DFT (r2SCAN) predicts that Al on Ga's site next to Be on Ga's site in wurtzite GaN (space group P63mc) (charge 0, Cs symmetry) has an average Be–N bond length over 3 bonds to the defect Be of 1.723 angstrom, an average Al–N bond length over 4 bonds to the defect Al of 1.888 angstrom and a total magnetic moment (spin contribution) of 1 μB.